Computed values

| Compound | Case | Functional | Result |
|---|---|---|---|
| gaseous Co(CO)2(NO)(NCMe)⁺ | doublet, cation of: (acetonitrile)dicarbonyl(nitrosyl)cobalt | ωB97X-D3(BJ) | shortest Co–C bond length (central atom to ligand) 1.949 Å; largest Co–C separation between centre and ligand 1.972 Å; shortest Co–N bond length (central atom to ligand) 1.823 Å; largest Co–N separation between centre and ligand 2.006 Å; C–Co–C angle 99 °; minimum C-Co-N angle 101 ° |
| gaseous CoCp(C2H4)⁺ | quartet, cation of: (cyclopentadienyl)(ethylene)cobalt | ωB97X-D3(BJ) | shortest Co–C bond length (central atom to ligand) 2.113 Å; largest Co–C separation between centre and ligand 2.262 Å; C2H4-Co-Cp angle 148 degrees |
| gaseous CoCp(vtms)(CO) | vtms: vinyltrimethylsilane | PBE0-D3(BJ) | shortest Co-C distance, centre to ligand 1.719 Å; longest Co–C distance from central atom to ligand 2.095 Å; IAO atomic charge at the Co center 0.77 e; Bader charge of the central Co atom 0.64 e |